Simulation summary

compound & symmetry & system & method & result & experiment \\
\hline
Nb4CN3 & P3m1 & P3m1 order with 25% unlike pairs & DFT (r2SCAN) & density 7.990 g/cm³; mean distance to the nearest neighbour 2.197 Å; lattice constant a 3.117 Å; lattice constant c 21.03 Å & - \\
KScTi2O6 & P4/mmm & - & DFT (PBE) & density 3.960 g/cm³; mean distance to the nearest neighbour 2.075 Å; lattice constant a 3.880 Å; lattice constant c 7.683 Å; mean distance from the Ti site to its 6 nearest neighbours 1.946 Å & - \\
AlP & #194 & - & rVV10 & density 1.823 g/cm³; mean distance to the nearest neighbour 2.283 Å; lattice constant a 3.954 Å; lattice constant c 7.797 Å; mean distance from the Al site to its 3 nearest neighbours 2.283 Å & AlP (cubic, F-43m): density 2.4 g/cm³ (300 K) \\
MgCuAl$_4$O$_8$ & #216 & +2% axial strain in the [001] direction & DFT (PBEsol) & density 4.036 g/cm³; mean distance to the nearest neighbour 1.918 Å; shortest distance from Al to its first shell of neighbours 1.907 Å; longest distance from Al to its first shell of neighbours 1.939 Å; mean transverse strain -0.796 % & - \\
Mg & Fm-3m & - & DFT (PBEsol) & density 1.782 g/cm³; mean distance to the nearest neighbour 3.176 Å; lattice constant a 4.491 Å; mean distance from the Mg site to its 12 nearest neighbours 3.176 Å & Mg (hex, P63/mmc): density 1.74 g/cm³ \\
CoPd$_3$ & #123 & at 16 GPa & DFT (PBEsol) & density 12.30 g/cm³; mean distance to the nearest neighbour 2.553 Å; shortest distance from Pd to its first shell of neighbours 2.527 Å; longest distance from Pd to its first shell of neighbours 3.719 Å; change in volume -7.773 % & - \\
Fe$_5$CoPtCu & #123 & - & DFT (PBEsol) & density 10.55 g/cm³; mean distance to the nearest neighbour 2.501 Å; lattice constant a 3.591 Å; lattice constant c 7.279 Å; mean distance from the Cu site to its 12 nearest neighbours 2.505 Å & - \\
LaF$_3$ & #62 & - & DFT (PBE) & density 5.555 g/cm³; mean distance to the nearest neighbour 2.461 Å; lattice constant a 6.993 Å; lattice constant b 7.360 Å; lattice constant c 4.551 Å; mean distance from the La site to its 8 nearest neighbours 2.479 Å & LaF3 (P-3c1): density 5.936 g/cm³ \\
TaHfC2 & C2/m & - & DFT (PBE) & density 13.45 g/cm³; mean distance to the nearest neighbour 2.255 Å; lattice constant a 10.69 Å; lattice constant b 3.224 Å; lattice constant c 9.106 Å; β of the conventional cell 115.2 ° & Ta0.5Hf0.5C (alloy, rock salt, Fm-3m): density 13.6 g/cm³ (X-ray diffraction) \\
Cs$_2$KInI$_6$ & #225 & -1.2% isotropic strain within the (001) plane & DFT (r2SCAN) & density 4.098 g/cm³; mean distance to the nearest neighbour 3.237 Å; shortest distance from K to its first shell of neighbours 3.278 Å; longest distance from K to its first shell of neighbours 3.343 Å; strain normal to the (001) plane 0.451 % & - \\
Sn$_5$Ge$_4$Pb & #160 & - & DFT (PBEsol) & density 5.943 g/cm³; mean distance to the nearest neighbour 2.643 Å; lattice constant a 4.396 Å; lattice constant c 54.65 Å; mean distance from the Pb site to its 4 nearest neighbours 2.856 Å & - \\
Ba3B2P4 & P212121 & - & DFT (PBEsol) & density 3.642 g/cm³; mean distance to the nearest neighbour 2.219 Å; lattice constant a 4.692 Å; lattice constant b 13.10 Å; lattice constant c 16.54 Å; mean distance from the P site to its first shell of neighbours 1.768 Å & - \\
ordered MgSe$_{0.25}$Te$_{0.75}$ & #99 & - & rev-vdW-DF2 & density 4.014 g/cm³; mean distance to the nearest neighbour 2.770 Å; lattice constant a 4.753 Å; lattice constant c 10.23 Å; mean distance from the Mg site to its 8 nearest neighbours 3.077 Å & - \\
NbW$_3$Se$_8$ & #25 & - & r²SCAN+D3(BJ) & density 8.476 g/cm³; mean distance to the nearest neighbour 2.537 Å; lattice constant a 3.340 Å; lattice constant b 12.94 Å; lattice constant c 5.784 Å; mean distance from the W site to its 6 nearest neighbours 2.537 Å & - \\
TaNbVN3 & P-6m2 & P-6m2 order with 14% unlike pairs & DFT (PBE) & density 9.914 g/cm³; mean distance to the nearest neighbour 2.169 Å; lattice constant a 2.901 Å; lattice constant c 16.86 Å & - \\
Ba$_2$CrVS$_6$ & #164 & - & DFT (PBEsol) & density 4.505 g/cm³; mean distance to the nearest neighbour 2.532 Å; lattice constant a 6.602 Å; lattice constant c 5.565 Å; mean distance from the Cr site to its 6 nearest neighbours 2.338 Å & - \\